Simulation summary

We ran r2SCAN+rVV10 on RbTl4Cl5 (space group P21) (no spin) and found that its average volume per atom is 31.2 Å^3/atom. When orthorhombic CoFeP<sub>2</sub> (space group Pmc2<sub>1</sub>) is calculated with DFT (r2SCAN), the largest local moment is 0.91 μ_B and the magnetization is 0.26 T. When A7 P (space group R-3m) is calculated with optB86b-vdW, the density ρ is 3.20 g/cc, the signed distance to the hull of all other phases (positive above) is 15 meV per atom and the density of states at the Fermi energy is 0.13 per eV per atom. When P (cubic) is measured, the density is 1.83 g/cm³. When LaMn2GeN (space group Cmcm) is calculated with DFT (r2SCAN), the largest local moment is 3.10 μ_B, the magnetization is 0.00 T and the E(lowest non-FM order) − E(FM) is -243 meV per magnetic atom. We ran DFT (r2SCAN) on tetragonal AuTlF<sub>2</sub> (space group I4/mcm) and found that its magnetic moment is 0.00 μ_B/atom. When orthorhombic Ag<sub>4</sub>KBr<sub>5</sub> (space group C222<sub>1</sub>) is calculated with r2SCAN+rVV10, the computed band gap E<sub>g</sub> is 1.58 eV. When trigonal Mg<sub>2</sub>PbI<sub>6</sub> (space group P-31m) is calculated with HSE06+D3, the computed E<sub>g</sub>^dir is 3.75 eV, the density ρ is 5.28 g/cc and the signed distance to the hull of all other phases (positive above) is 17 meV per atom. We ran DFT (r2SCAN) on hexagonal IrZrP (space group P-62m) and found that its average volume per atom is 15.5 Å^3/atom. When CaB2O4 (space group Ama2) is calculated with DFT (PBE), the density ρ is 3.22 g/cc, the signed distance to the hull of all other phases (positive above) is 68 meV per atom and the atomisation energy per atom is 6.49 eV/atom. Measurements on CaB2O4 (calciborite, Pccn) find a density of 2.88 g/cm³ (directly measured, natural mineral). When monoclinic V<sub>2</sub>CoO<sub>6</sub> (space group C2) is calculated with hybrid DFT (HSE06), the computed band gap E<sub>g</sub> is 3.06 eV. We ran r2SCAN+U on monoclinic PdNiAgF<sub>5</sub> (space group Pm) and found that its largest local moment is 1.72 μ_B, its magnetization is 0.00 T and its E(lowest non-FM order) − E(FM) is -79 meV per magnetic atom. We ran DFT (r2SCAN) on tetragonal MnTi<sub>4</sub>N<sub>2</sub> (space group I4/mmm) and found that its enthalpy of formation is -1.24 eV/atom.